First-principles data

bare NiSi(010), in the setting Pnma, whose b is the shortest axis, C atom (in C2H3O; bonded to 3 H and C) of reacted acetic acid (split into C2H3O (on Ni and Si) and OH (on Si)), coverage 0.89 per nm² by PBEsol ΔSCF on r²SCAN+rVV10 geometries (remark: not checked against measurements; the thin slab distorts; the surface is metastable, as it has a lower form; other products may be lower) -> C 1s core-electron binding energy shift (ΔCEBE) from C attached to 3 H and another C in an isolated AcOH molecule, with the adsorbate-free slab's work function added -2.55 eV
bare (111)-oriented rhodium surface, C atom (bonded to 2 H and O, and to Rh of the surface) of intact adsorbed HCHO, at a coverage of 1.01/nm² by RPBE ΔSCF on r²SCAN+rVV10 geometries (remark: not checked against measurements) -> C 1s XPS chemical shift vs. C bonded to 2 H and O in the free HCHO molecule, corrected by adding the work function of the surface without the adsorbate -5.11 eV
hydroxylated m-HfO2(-111) with terminal and bridging OH coverages of 2.3 and 2.3 nm⁻², C atom (in C5H13O2Si; bonded to 2 H, C and Si) of the adsorbed product of the step O-H* + Si(nPr)(OMe)3 → O-Si(nPr)(OMe)2* + MeOH, at a coverage of 0.76/nm² by HSE06 ΔSCF on r²SCAN+rVV10 geometries (remark: not checked against measurements; the product may have lower forms) -> core-level C 1s binding-energy shift (relative to C bonded to 2 H, C and Si in gaseous Si(nPr)(OMe)3) -0.97 eV
clean amorphous InGaZnO4 surface, C atom (in C6H15O3Si; bonded to 3 H and C; one of 3 alike) of reacted Si(OEt)4 (split into C6H15O3Si (on O and Zn) and C2H5O (on Zn)), at a coverage of 0.86/nm² by PBEsol ΔSCF on r²SCAN+rVV10 geometries (remark: not checked against measurements; one small patch, and a learned potential made the glass; other products may be lower) -> core-level C 1s binding-energy shift (relative to C bonded to 3 H and C in gaseous Si(OEt)4) -0.07 eV
pristine α-Al2O3(0001), C atom (in C4H10Ga; bonded to 2 H, C and Ga) of reacted GaEt3 (split into C4H10Ga (on Al and O) and C2H5 (on Al)), at a coverage of 0.73/nm² by r²SCAN ΔSCF on r²SCAN+rVV10 geometries (remark: not checked against measurements; other products may be lower) -> core-level C 1s binding-energy shift (relative to C bonded to 2 H, C and Ga in gaseous GaEt3) 0.26 eV, initial-state part of the C 1s shift (relative to C bonded to 2 H, C and Ga in gaseous GaEt3) 1.22 eV, final-state (screening) part of the C 1s shift (relative to C bonded to 2 H, C and Ga in gaseous GaEt3) -0.96 eV
SiO2 (amorphous, 4.1 surface OH per nm²), C atom (in C11H24HfN3; bonded to 3 H and N; one of 6 alike) of reacted HfCp(NMe2)3 (turned into C11H24HfN3 (with H from the slab, on O)), at a coverage of 0.69/nm² by r²SCAN ΔSCF on r²SCAN+rVV10 geometries (remark: not checked against measurements; one small patch, and a learned potential made the glass; the surface is metastable, as it has a lower form; other products may be lower) -> ΔE_B(C 1s) relative to C bound to one N and 3 H in gaseous (C5H5)Hf[N(CH3)2]3 -0.33 eV, C 1s core-electron binding-energy shift excluding final-state screening, relative to C coordinated by 3 H and N in gas-phase HfCp(NMe₂)₃ 0.42 eV, C 1s binding energy shift due to final-state effects (reference: C attached to 3 H and one N in an isolated CpHf(NMe2)3 molecule) -0.75 eV
RuAl(110) (clean surface), C atom (in C10H9Ru; bonded to H and 2 C, and to 2 Ru of the surface) of reacted RuCp2 (split into C10H9Ru (on Al and Ru) and H (on Ru)), at a coverage of 1.00/nm² by RPBE ΔSCF on r²SCAN+rVV10 geometries (remark: not checked against measurements; other products may be lower) -> chemical shift of the carbon 1s binding energy relative to C with one H, 2 C and one Ru as neighbours in ruthenocene vapour, with the surface's pre-adsorption work function added -0.73 eV
0.25 ML O(fcc)/Ir(111)-(2×2), C atom (in CO; bonded to O, and to Ir of the surface) of reacted CoCp(CO)2 (split into C6H5CoO (on Ir) and CO (on Ir)), at a coverage of 0.98/nm² by r²SCAN ΔSCF on r²SCAN+rVV10 geometries (remark: not checked against measurements; other products may be lower) -> vacuum-referenced C 1s binding-energy shift ΔE_b (adsorbate-free work function φ added) from C attached to O and Co in gaseous (η⁵-C₅H₅)Co(CO)₂ -0.93 eV, initial-state part of the C 1s shift (relative to C bonded to O and Co in gaseous CoCp(CO)2, after adding the adsorbate-free surface's work function) 1.72 eV, final-state (screening) part of the C 1s shift (relative to C bonded to O and Co in gaseous CoCp(CO)2, after adding the adsorbate-free surface's work function) -2.65 eV
bare (111)-oriented aluminum surface, C atom (bonded to 2 H, O and C) of intact adsorbed EtOH, at a coverage of 0.91/nm² by r²SCAN ΔSCF on r²SCAN+rVV10 geometries (remark: not checked against measurements; the hole is probably overscreened in this small cell) -> core-level C 1s binding-energy shift (relative to C bonded to 2 H, O and C in gaseous EtOH, after adding the adsorbate-free surface's work function) -0.86 eV, final-state (screening) part of the C 1s shift (relative to C bonded to 2 H, O and C in gaseous EtOH, after adding the adsorbate-free surface's work function) -2.49 eV
H-terminated Si(100)-(2×1) (one H per dimer atom), C atom (in C9H24HfN3; bonded to 2 H, N and C; one of 3 alike) of the adsorbed product of the step Si-H* + Hf(NEtMe)4 → Si-Hf(NEtMe)3* + HNEtMe, at a coverage of 0.85/nm² by PBEsol ΔSCF on r²SCAN+rVV10 geometries (remark: not checked against measurements; the product may have lower forms) -> carbon 1s core-electron binding energy shift (ΔCEBE) from C bonded to 2 H, N and C in gaseous tetrakis(ethylmethylamino)hafnium -0.05 eV
clean β-Si3N4(0001) slab, C atom (in CH3; bonded to 3 H, and to Si of the surface; one of 3 alike) of reacted GaMe3 (split into Ga (on N) and 3 × CH3 (on Si)), at a coverage of 0.67/nm² by HSE06 ΔSCF on r²SCAN+rVV10 geometries (remark: not checked against measurements; the surface is metastable, as it has a lower form; other products may be lower) -> chemical shift ΔE_b of the C 1s core level relative to C with 3 H and one Ga as bonded neighbours in an isolated Ga(CH3)3 molecule -0.15 eV
bare (111)-oriented platinum surface, C atom (in C3H9Si; bonded to 3 H and Si; one of 3 alike) of the adsorbed product of the step SiMe3(NMe2) → SiMe3* + NMe2*, at a coverage of 0.94/nm² by RPBE ΔSCF on r²SCAN+rVV10 geometries (remark: not checked against measurements; the program warned about the relaxation's electronic state; the product may have lower forms) -> shift in carbon 1s binding energy, after adding the work function of the surface without adsorbate, from that of C bonded to 3 H and one Si in N,N-dimethyltrimethylsilylamine vapour -0.95 eV
O(2×1)/Mo(110) with threefold-hollow adsorption at θ_O = 0.5, C atom (bonded to 3 H and S) of intact adsorbed MeSH, at a coverage of 0.89/nm² by r²SCAN ΔSCF on r²SCAN+rVV10 geometries (remark: not checked against measurements; at best metastable, as a reacted form is lower) -> core-level C 1s binding-energy shift (relative to C bonded to 3 H and S in gaseous MeSH, after adding the adsorbate-free surface's work function) -1.29 eV, initial-state part of the C 1s shift (relative to C bonded to 3 H and S in gaseous MeSH, after adding the adsorbate-free surface's work function) 1.35 eV, final-state (screening) part of the C 1s shift (relative to C bonded to 3 H and S in gaseous MeSH, after adding the adsorbate-free surface's work function) -2.64 eV
CuAu-I ordered InGaAs2 [P-4m2], C on As's site next to interstitial H, In and Ga in alternate (001) planes (the real alloy is mostly random), charge 0, atom: C with 1 H at 1.11 Å, 1 Ga at 2.00 Å and 2 In at 2.22 to 2.23 Å, part of the defect by PBEsol ΔSCF on r²SCAN geometries (remark: such values missed their lab check; one k-point can split like atoms by about 0.3 eV) -> ΔE_B(C 1s) relative to C_As (q = -1) 0.03 eV
bare (0001)-oriented cobalt surface, C atom (in C2H6Si; bonded to 3 H and Si; one of 2 alike) of the adsorbed product of the step SiMe3* → SiMe2* + Me* (earlier: SiMe3(NMe2) dissociates at its bond to NMe2), at a coverage of 1.19/nm² by RPBE ΔSCF on r²SCAN+rVV10 geometries (remark: not checked against measurements; the product may have lower forms) -> shift in carbon 1s binding energy, after adding the work function of the surface without adsorbate, from that of C bonded to 3 H and one Si in N,N-dimethyltrimethylsilylamine vapour -1.06 eV
SiO2/4H-SiC stack with (0001) and (000-1) interfaces (model 4), C atom (bonded to 4 Si at 1.85 to 1.90 Å; 2.6 Å from the defect's centre; 1.4 Å into the 4H-SiC from the interface at the Si face (0001) of 4H-SiC) at a C dangling bond (backed by three Si, a C adatom on the hollow site) (charge 0; spin moment 1 μB; 0.4 Å into the amorphous SiO2 from the interface at the Si face (0001) of 4H-SiC) in a stack by HSE06 ΔSCF (remark: atoms' shifts narrowly missed their lab check; one small model of the interface; the mean of any spin-split line) -> C 1s XPS chemical shift from the mean binding energy in the defect-free 4H-SiC interior -0.23 eV
bare (0001)-oriented ruthenium surface, C atom (bonded to 3 H and N; one of 6 alike) of intact adsorbed ZrCp(NMe2)3, at a coverage of 0.99/nm² by PBEsol ΔSCF on r²SCAN+rVV10 geometries (remark: not checked against measurements) -> C 1s binding energy shift relative to C bonded to 3 H and N in gas-phase CpZr(NMe2)3, with the work function of the adsorbate-free surface added -0.16 eV
(0001) face of wurtzite-structure ZnO after hydroxylation, carrying 5.6 OH bridges per nm², C atom (in C6H18N3Sn; bonded to 3 H and N; one of 6 alike) of the adsorbed product of the step O-H* + Sn(NMe2)4 → O-Sn(NMe2)3* + HNMe2, at a coverage of 0.92/nm² by r²SCAN ΔSCF on r²SCAN+rVV10 geometries (remark: not checked against measurements; the slab has an unscreened polarization field; the product may have lower forms) -> C 1s binding energy shift with respect to C bound to 3 H and one N in gas-phase TDMASn -2.01 eV, C 1s BE shift (initial-state only, vs. C bound to 3 H and N in TDMASn gas) -1.15 eV, final-state (screening) part of the C 1s shift (relative to C bonded to 3 H and N in gaseous Sn(NMe2)4) -0.86 eV
bare (111)-oriented copper surface, C atom (bonded to 3 H, and to 3 Cu of the surface) of intact adsorbed CH3, at a coverage of 1.14/nm² by RPBE ΔSCF on r²SCAN+rVV10 geometries (remark: not checked against measurements) -> E_B(C 1s) + Φ(adsorbate-free surface) − E_B(C 1s of C bonded to 4 H in gas-phase CH4) -2.51 eV
bare TiN(100), C atom (bonded to H, C and N; one of 2 alike) of intact adsorbed 1,3-dimethylimidazol-2-ylidene, coverage 0.86 per nm² by r²SCAN ΔSCF on r²SCAN+rVV10 geometries (remark: not checked against measurements; the hole is probably overscreened in this small cell; a charge-transfer final state, so the main line may lie higher) -> core-level C 1s binding-energy shift (relative to C bonded to H, C and N in gaseous IMe, after adding the adsorbate-free surface's work function) -1.52 eV, final-state (screening) part of the C 1s shift (relative to C bonded to H, C and N in gaseous IMe, after adding the adsorbate-free surface's work function) -2.68 eV